hydroxylated (-111) surface of monoclinic HfO2 (2.3 terminal OH/nm², 2.3 bridging OH/nm², 2.3 H2O/nm²), C atom (in C2H5Zn; bonded to 3 H and C) of the adsorbed product of the step O-H* + ZnEt2 → O-ZnEt* + C2H6, coverage 0.76 per nm²; r2SCAN ΔSCF on r2SCAN+rVV10 geometries (remark: not checked against measurements; the product may have lower forms); core-level C 1s binding-energy shift (relative to C bonded to 3 H and C in gaseous ZnEt2) -0.91 eV; initial-state part of the C 1s shift (relative to C bonded to 3 H and C in gaseous ZnEt2) 0.34 eV; final-state (screening) part of the C 1s shift (relative to C bonded to 3 H and C in gaseous ZnEt2) -1.25 eV
clean Ir(111) surface, C atom (bonded to H, 2 C and Ru; C-C 1.42 to 1.44 Å, C-Ru 2.24 Å; one of 5 alike) of intact adsorbed RuCp2, coverage 0.98 per nm²; RPBE ΔSCF on r2SCAN+rVV10 geometries (remark: not checked against measurements; partly dissociated, with a bond stretched by over 18%; at best metastable, as a reacted form is lower; a charge-transfer final state, so the main line may lie higher); core-level C 1s binding-energy shift (relative to C bonded to H, 2 C and Ru in gaseous RuCp2, after adding the adsorbate-free surface's work function) -0.10 eV